Simulation summary

With PET-MAD-S 1.6 (machine-learned potential), we obtain for La2Ir2RhHg (C2/m) a bulk modulus K of 128 GPa.
Calculations on Ba3HfSn2O9 (P-3m1) with DFT (PBEsol) yield a bulk modulus K of 158 GPa.
With DFT (PBEsol), we obtain for Mg5MnPt6 (Immm) a bulk modulus K of 145 GPa.
Calculations on ScMo2Al4 (I4/mmm) with PET-OMAD-S (machine-learned potential) yield a bulk modulus K of 131 GPa.
Calculations on Ga4TeSeS2 (Pm) with rVV10 yield a bulk modulus K of 29 GPa.
Calculations on GaB3N3P (P3m1) with DFT (PBEsol) yield a bulk modulus K of 235 GPa.
With r2SCAN meta-GGA, we obtain for Pd2Pt2SiGe (Imma) a bulk modulus K of 177 GPa.
Calculations on Hf3Zr2C2N3 (I4mm) with SevenNet-0 (machine-learned potential) yield a bulk modulus K of 243 GPa.
Calculations on Y2ZnAl (P4/mmm) with DFT (PBEsol) yield a bulk modulus K of 68 GPa.
With PET-MAD-S 1.6 (machine-learned potential), we obtain for Cd6Zn3HgSe2Te8 (Pm) a bulk modulus K of 42 GPa.
Calculations on ThTlAuSeS2 (Cmcm) with PET-OMat-S (machine-learned potential) yield a bulk modulus K of 23 GPa.
Calculations on Cu3ScAl2SiSe8 (P-4) with PET-OMat-S (machine-learned potential) yield a bulk modulus K of 50 GPa.
Calculations on Hf5TiNbN7 (R3m) with PET-MAD-S 1.6 (machine-learned potential) yield a bulk modulus K of 231 GPa.
With HSE06 hybrid DFT, we obtain for Mg3ZnGa2P2N8 (P1) a bulk modulus K of 179 GPa.
With r2SCAN meta-GGA, we obtain for Hf5ZrVSb2 (Amm2) a bulk modulus K of 117 GPa.
Calculations on GaAlSTeSe (P1) with PET-OMAD-S (machine-learned potential) yield a bulk modulus K of 27 GPa.
Calculations on Cu8GaSi2 (Immm) with MACE-MPA-0 (machine-learned potential) yield a bulk modulus K of 124 GPa.
With HSE06 hybrid DFT, we obtain for CsKO8Cl2 (R-3m) a bulk modulus K of 16 GPa.
Calculations on CsCrVCl6 (P312) with DFT (PBEsol) yield a bulk modulus K of 22 GPa.
Calculations on Sr2SnRuO6 (C2/m) with SevenNet-l3i5 (machine-learned potential) yield a bulk modulus K of 156 GPa.
With PET-MAD-S 1.6 (machine-learned potential), we obtain for BaIrP (Cmce) a bulk modulus K of 92 GPa.
With DFT (PBEsol), we obtain for Ga5N2P2As (Imm2) a bulk modulus K of 108 GPa.
Calculations on NbCu2Zn3 (P4/mmm) with DFT (PBEsol) yield a bulk modulus K of 147 GPa.
With MACE-MPA-0 (machine-learned potential), we obtain for V4Ni2Pd (Cmmm) a bulk modulus K of 170 GPa.